First-principles data

With DFT (r2SCAN), we obtain for the (11-20) surface of rhombohedral BaHfAs2 (R-3m, rhombohedral) (slab thickness = 4.0 Å) an electron affinity of 2.68 eV. Calculations on Sc3RuGa2Al2Zn (Amm2) with r2SCAN+SOC yield a formation energy of -0.65 eV/atom. With HSE12s, we obtain for the (100) surface of Pd6CuAl2 (Fmmm) (8.0 Å film) (remark: doubtful: it includes the strain energy of another functional's geometry) a γ_surf of 1.43 J/m². With DFT (r2SCAN), we obtain for the (110) surface of tetragonal Ag4Sn (I4/m, tetragonal) (slab thickness = 4.6 Å) (remark: doubtful) a density of states N(E) averaged over approximately EF ± 0.2 eV of 0.419 states/eV per atom.